First-principles data

AgCaIn$_{6}$ (P4/mmm) was studied in r2SCAN meta-GGA, where its lightness in the CIE L*a*b* color space equals 87, its a* equals -1, its CIE b* equals -2 and its chroma in the CIE L*a*b* colour space equals 2.
Ca$_{2}$Cu$_{3}$Si$_{2}$ (C2/m) was studied in r2SCAN meta-GGA, where its lightness in the CIE L*a*b* color space equals 76, its a* equals 0.00, its CIE b* equals 5 and its chroma in the CIE L*a*b* colour space equals 5.